Calculated properties

## wolframite-type nickel molybdate (space group P2/c), substitutional Au impurity at the Ni site (AuNi), 1 of 4 replaced
hybrid DFT (HSE06) results
remark: not the ground state
computed highest occupied to lowest unoccupied eigenvalue gap: 0.789 eV
net spin magnetisation per cell: 7 μB
largest atomic spin magnetic moment: 1.742 μB

## rock-salt CdS (space group Fm-3m), Ge substituting for Cd, 1 in 27
DFT (r2SCAN) results
remark: doubtful
ΔE_sub: 0.96 eV

## PbCd2SeTe2 (space group Cm), (010) surface, 6.8 Å film
DFT (r2SCAN) results
IP: 5.21 eV

## YIr2B2 (space group Fddd)
DFT (LDA) results
density of states N(E) averaged over approximately EF ± 0.2 eV: 0.471 states/eV per atom

## Pd3Ni2 (space group C2/c), neutral Pd-site vacancy (VPd) (next to 6 Ni and 6 Pd), supercell of 30 atoms
hybrid DFT (HSE06) results
remark: doubtful: the cells may be in different spin or electronic states, so their differences needn't come from the stated change
density of states N(E) averaged over approximately EF ± 0.4 eV: 0.342 states/eV per atom
spin polarization P close to the Fermi level: -39.22 %
net spin magnetisation per cell: 16.48 μB
largest atomic spin magnetic moment: 1.511 μB

## Ta2Se, neutral Ta-site vacancy (VTa) (14-fold site) in a sheet, supercell of 54 atoms
mBEEF results
density of states N(E) averaged over approximately EF ± 0.4 eV: 0.560 states/eV per atom

## PtTa2Te5Se (space group Cm)
rVV10 results
density of states N(E) averaged over approximately EF ± 0.4 eV: 0.262 states/eV per atom
ΔH_mix relative to PtTa2Se6 (C2/m) and PtTa2Te6 (C2/m): 6.481 meV per atom

## Mg2Cd4Se2S3Te (space group Cm)
HSEsol results
computed electronic band gap: 1.67 eV